Calculated properties

DFT-r2SCAN run on Zn3HgS2Se2 (P3m1, no. 156) finished: electron band mass = 0.13 m₀
rev-vdW-DF2 run on HfSnS4 (C2/c) finished: electron band mass = 0.68 m₀
DFT-r2SCAN run on Ca2AgAlS4 (I-42m) finished: electron band mass = 0.30 m₀
DFT (LDA) run on Rb2SiP2 (Ibam, no. 72) finished: electron band mass = 0.57 m₀
HLE16 run on HfCd3Mg3O8 (C2/m, no. 12) finished: electron band mass = 0.34 m₀
DFT-r2SCAN run on GaAlCu2Cl8 (C2, no. 5) finished: electron band mass = 0.59 m₀
DFT-PBEsol run on NbTaCa2O7 (Cm, no. 8) (remark: doubtful) finished: electron band mass = 2.73 m₀
DFT-r2SCAN run on Mg3Rb2GeP4 (C222, no. 21) finished: electron band mass = 0.46 m₀